Computed values

compound & space group & system & functional & remark & result \\
\hline
the gas-phase reaction WCl6 + HF → WFCl5 + HCl & - & - & transition-state theory on ωB97M-V//PBE0-D3(BJ) & not checked against measurements; the barrier from the reactants' complex may be much higher & log10 of the reaction frequency per molecule (s⁻¹) in 100 Pa of co-reactant at 200 °C -5.3; log10 of the reaction frequency per molecule (s⁻¹) in 100 Pa of co-reactant at 300 °C -3.8; log10 of the reaction frequency per molecule (s⁻¹) in 100 Pa of co-reactant at 400 °C -2.6 \\
amorphous Al2O3 with 7.2 OH per nm² & - & MoO2Cl2 adsorbed on a full inhibitor layer of (diethylamino)trimethylsilane (bound by SiMe3(NEt2) + H* → SiC3H9* + C4H11N; 2.7 per nm²), less one molecule per cell,, 1.11 nm² cell & rev-vdW-DF2//r2SCAN+rVV10 & not checked against measurements; one patch of a glass that a learned potential made; the slab has a lower form & molecular ΔE$_{ads}$ (negative for binding) -0.95 eV \\
Mo(110) under a methylated silica monolayer that faces it with 4 metal-bound oxygens per Si8O12 cell & - & a model of a low-k dielectric & r2SCAN+rVV10 & not checked against measurements; an idealized interface & energy gained as the hydroxylated monolayer bonds to the metal and releases H2 (positive if favorable) 1.217 J/m² \\
unpassivated, adsorbate-free Ge(001) surface, 2×1 & - & reaction BH3(g) → BH2* + H* (dissociative adsorption; BH2 goes to the Sn atom and H to the Ge atom) at the two atoms of one dimer (bare Ge and bare Sn), A = 2.56 nm² per surface cell & r2SCAN+rVV10 & - & change in the transition-state energy on including ZPE, versus separated reactants 0.03 eV; ZPE(product) − ZPE(separated reactants) 0.05 eV \\
gaseous CoF2Cl⁻ & - & quartet, anion of: chlorodifluorocobalt & ωB97X-D3(BJ) & - & net Hirshfeld charge on the Co atom 0.30 e; Hirshfeld (stockholder) charge of each F atom -0.42 e; net Hirshfeld charge on the Cl atom -0.45 e; Hirshfeld spin population on the Co atom 2.71; Hirshfeld spin density on each fluorine atom 0.10; Hirshfeld spin population on the Cl atom 0.08 \\
cubic IrAl & Pm$\bar{3}$m, #221 & Al$_{\mathrm{i}}$, Al-Al dumbbell on the Al site, approximately along ⟨01-1⟩ & r²SCAN & - & relaxation volume in a 108-site supercell 26.8 Å³ \\
(H$_2$)_i in a-GaZnO (Ga:Zn = 1:5) & - & averaged over sites lining the voids & DD-PBE0 & a learned potential made the glass; not checked against measurements & lowest single-hop barrier for H$_2$ dissociation into a metal-bound H and a hydroxyl in charge state 0 0.55 eV; lowest E$_m$ (single H$_2$ hop, q = 0) 0.81 eV \\
the reaction SiHI2* → SiI2* + H* on Si-terminated IrSi(011) (axes b < a < c) & - & - & r2SCAN+rVV10//rev-vdW-DF2 & not checked against measurements & reaction energy with each species adsorbed separately -0.41 eV \\
a single Cu adatom on monolayer h-BN & - & - & transition-state theory on HSE06//r2SCAN+rVV10 with r2SCAN+rVV10's prefactor & the same calculation in r2SCAN+rVV10 missed its lab check on barriers; only a scale, as the barrier is under 3 kT & Γ$_{hop}$ per path in the easiest direction at 25 °C 1.1e+11 s⁻¹; Γ$_{hop}$ per path in the easiest direction at 100 °C 1.9e+11 s⁻¹; Γ$_{hop}$ per path in the easiest direction at 250 °C 3.7e+11 s⁻¹; Γ$_{hop}$ per path in the easiest direction at 400 °C 5.4e+11 s⁻¹ \\
second transition state in the aqueous cleavage of the B-N bond of B(OH)2-NHB(NH2)2 (a cluster model of boron nitride) by acid hydrolysis with H3O⁺ & - & 3 further explicit waters, etchant at 1 mol/L, associative path; at this point: H transfer & ωB97M-V/SMD//B3LYP-D4 & - & Wiberg bond index (WBI) for the B-N bond to the departing group 0.60; partial charge on the central B from IAO population analysis 0.90 e; IAO atomic charge on the departing N atom -0.72 e \\
gaseous Ga(C2H5)3 & - & - & HSE06-D3(BJ)//r2SCAN+rVV10 & only r2SCAN+rVV10 has a lab check's verdict & energy of dimerization per dimer, negative for a bound dimer -0.30 eV \\
clean (0001) facet of Co & - & reaction MoCl5 → MoCl4* + Cl* at a full inhibitor layer of acetylacetone (enol) (bound by Hacac → C5H7O2* + ½ H2; 2.7 per nm²), less one molecule per cell,, 10 Pa gas pressure, 1.47 nm² cell & transition-state theory on r2SCAN+rVV10 & not checked against measurements; with estimated vibrations & activation energy for reaction out of the adsorbed state from the Arrhenius equation at 400 °C 0.57 eV; log10 of the prefactor of the reaction from the adsorbed state in s⁻¹ at 400 °C 13.2; log10 of the first-order rate constant for reaction of the adsorbed species, in s⁻¹, at 400 °C 8.9; log10(k_−1/s⁻¹) for the reverse step at 400 °C 11.2; log10 of the one-way (forward) rate per site in s⁻¹ at 400 °C, with no reverse reaction 4.1 \\
CH$_3$N(CH$_2$)CH$_3$ on Al/Sc-terminated Al$_3$Sc(111) & - & - & rev-vdW-DF2 & - & minimum adsorbate–surface C–Al distance 2.18 Å; minimum adsorbate–surface C–Sc distance 2.61 Å; minimum adsorbate–surface N–Sc distance 2.27 Å; longest intra-adsorbate C-N bond length 1.49 Å \\
bixbyite indium sesquioxide & Ia$\bar{3}$, #206 & Ga$_{\mathrm{In}}$, charge +1, spin 1/2, on the In site with 6 O at a mean 2.18 Å, about C1 symmetry, nucleus: In with 6 O at 2.11 to 2.26 Å, 4.81 Å from the atom with the most spin & PBEsol on HSE06 geometries & the isotropic part lacks core polarization & isotropic hyperfine coupling constant a$_{iso}$ for ¹¹⁵In -44.8 MHz; anisotropic ¹¹⁵In hyperfine interaction constant b (A∥ = a + 2b) 1.52 MHz \\
rutile-structured TiO$_2$ with 2 aluminum substituted for titanium and 1 missing oxygen atom per 8 formula units & - & most stable candidate in the search, 0% biaxially strained (001) layer with Cm symmetry, rutile prototype axes with b ≥ a & GGA-PBEsol & not checked against measurements & lattice parameter along the a axis 4.549 Å; cell parameter along the b axis 4.549 Å; lattice constant c 2.948 Å; volume per f.u. 30.48 Å³; max. cell-angle deviation from 90° 1.9 ° \\
gaseous Sn(SiH3)4 & - & name: tetrakis(silyl)tin & CCSD(T)//ωB97X-D3(BJ) & not checked against measurements & first vertical ionization energy 9.32 eV; AIE 8.47 eV; electron affinity E(optimized neutral) − E(optimized anion) 0.51 eV; anion VDE 1.72 eV \\
neutral La atom interacting with a neutral W atom in vacuum & - & lowest electronic state found, relative to the separated-atom limit & scalar-relativistic PBE0 & not checked against measurements; lacks spin-orbit coupling, which matters here & interaction energy at a separation of 1.8 Å 3.463 eV; interaction energy at a separation of 2 Å -1.570 eV; interaction energy at a separation of 2.2 Å -2.878 eV \\
elementary step SiHF$_3$* + * → SiHF$_2$* + F* on W(110) & - & - & rev-vdW-DF2 & this method missed its lab check; it probably has a faster way to split; the saddle is mainly another motion than the bond's breaking & reaction barrier measured from the adsorbed reactant 0.28 eV; saddle-point energy with respect to the gaseous reactant 0.06 eV \\
amorphous In-Zn mixed oxide with a molar In-to-Zn ratio of 1:5 & - & Zn atom (bonded to 4 O at 1.92 to 2.01 Å), quenched, defect-free, sample ID 1 & r2SCAN with semicore states & such values missed their lab check; a learned potential made the glass & ⁶⁷Zn quadrupolar coupling constant C_Q 32.4 MHz \\
3R-molybdenum(IV) sulfide & R3m, #160 & F$_{\mathrm{i}}$ & DD-RSH-CAM & a lower state may be missing; this method missed its lab check & most positive stable charge state 1 e; lowest charge state that is stable -1 e \\
diamond cubic Si & Fd-3m & Mo on Si's site, charge -1, spin 1/2, about D2d symmetry, nucleus: Mo with 4 Si at 2.41 Å, part of the defect and with the most spin & PBEsol on HSE06 geometries & transition-metal guests' couplings missed their lab check; the orbital term is left out, and may be large & isotropic ⁹⁵Mo hyperfine coupling a 17.6 MHz; axial ⁹⁵Mo hyperfine coupling b (A∥ = a + 2b) -15.1 MHz \\
clean RuAl(110) surface & - & surface Al atom (bonded to 6 Ru and 2 Al, and to O of the adsorbate; 0.1 Å above the adsorbate-free surface's top heavy atom) beside intact adsorbed HCOOH, surface concentration Γ = 1.00 nm⁻² & r2SCAN ΔSCF on r2SCAN+rVV10 geometries & its lab check passed, but had no case like this; at best metastable, as a reacted form is lower & XPS chemical shift of Al 2p3/2 from the substrate component 0.67 eV; initial-state Al 2p3/2 chemical shift referenced to the substrate signal 0.74 eV; final-state component of the Al 2p3/2 CLS (referenced to the substrate line) -0.07 eV \\
amorphous phase of In-Ga-Zn-O with 5:1:6 cation stoichiometry & - & Zn atom (bonded to 4 O; 3.35 Å from the defect) at an O vacancy (charge 0; the missing O was bonded to 1 In, 1 Ga and 1 Zn; nearest metals Zn at 1.5 Å, Ga at 1.7 Å, In at 2.7 Å, Zn at 3.2 Å and Zn at 3.4 Å) & r²SCAN & such values missed their lab check; a learned potential made the glass; it may ionize in a larger cell & ⁶⁷Zn quadrupolar coupling constant C_Q 21.9 MHz; EFG asymmetry parameter η 0.35 \\
gaseous hfac⁻ & - & singlet, anion of: the neutral radical of the hexafluoroacetylacetonato ligand & ωB97X-D3(BJ) & - & d(C-O) 1.231 Å; shortest C–C bond 1.418 Å; bond length r$_{max}$(C–C) 1.565 Å; d(C-H) 1.087 Å; d(C-F) 1.356 Å \\
Ti(NH$_3$)F$_3$* → TiF$_3$* + NH$_3$* on N/Ti-terminated TiN(100) & - & - & RPBE//rev-vdW-DF2 & this method puts whole depositions too far uphill & reaction energy with each species adsorbed separately 0.31 eV \\
O/Cu(110) with 2.8 O atoms nm⁻² adsorbed on the originally clean surface & - & reaction O(g) → O(surface), surface area of 0.72 nm² per cell & rev-vdW-DF2//r2SCAN+rVV10 & r2SCAN+rVV10 missed its lab check; a rebuilt layer, which a real surface needn't reach & cumulative average reaction energy up to this coverage, starting from zero -4.90 eV \\
dissociative electron attachment to gas-phase CFBr yielding CBr⁻ + F & - & - & B2GP-PLYP-D3(BJ)//ωB97X-D3(BJ) & not checked against measurements & thermodynamic threshold energy at 0 K 3.42 eV \\
amorphous phase of In-Ga-Zn-O with 1:3:2 cation stoichiometry & - & O atom (neighbours Ga at 1.83 Å (which has 4 O), Ga at 1.87 Å (4 O), Zn at 1.97 Å (4 O); 2.55 Å from the defect) at an O vacancy holding one H (charge +1; as H on metal; the missing O was bonded to 3 Ga and 1 Zn; nearest metals Ga at 1.8 Å, Ga at 2.2 Å, Ga at 2.3 Å, Zn at 2.3 Å and Ga at 2.9 Å) & r2SCAN ΔSCF & not checked against measurements; a learned potential made the glass; without the cell's charged background, about 0.2 eV higher per unit of positive charge & O 1s core-level binding energy shift relative to the O average in the defect-free film 0.42 eV \\
hydroxylated monoclinic HfO2(-111), with 2.3 terminal OH and 2.3 bridging OH per nm² & - & band of the skeletal bend at Hf bonded to F and six O (mixed with the W-O stretch of O bonded to three Hf and W; the highest in wavenumber of 4 such; one mode per cell) at the reacting site after the step O-H* + WF6 → O-WF5* + HF, 1.3 nm² cell & rev-vdW-DF2 & such values missed their lab check in r2SCAN+rVV10; the product may have lower forms & harmonic frequency 593 1/cm \\
polar orthorhombic (Pca21) Hf$_{0.5}$Zr$_{0.5}$O$_2$ with Ca on 3.12% of the cation sites and compensating vacancies on 1.56% of the O sites & - & (111) layer strained biaxially by -2%, random alloy modelled by a single Zr$_{16}$Hf$_{15}$CaO$_{63}$ SQS, no domain walls, long axis as 1 and polarization direction as 3, fluorite taken as the nonpolar reference & r²SCAN & not checked against measurements & piezoelectric coefficient e$_{33}$ -1.61 C/m2; piezoelectric coefficient e$_{31}$ -1.11 C/m2; piezoelectric coefficient e$_{32}$ -1.72 C/m2; piezoelectric coefficient e$_{15}$ -0.14 C/m2; piezoelectric coefficient e$_{24}$ 0.69 C/m2 \\
Ru(OH)$_2$⁻ + OH dissociation channel of gas-phase Ru(OH)$_3$⁻ & - & - & ωB97M-V//ωB97X-D3(BJ) & not checked against measurements; a ground state's spin is unsure & ΔE of dissociation at 0 K 2.84 eV \\
dissociation of gaseous Pt(OH)$_2$ into Pt(OH) and OH & - & - & B2GP-PLYP-D3(BJ)//ωB97X-D3(BJ) & not checked against measurements; a ground state's spin is unsure & BDE(0 K) 3.45 eV \\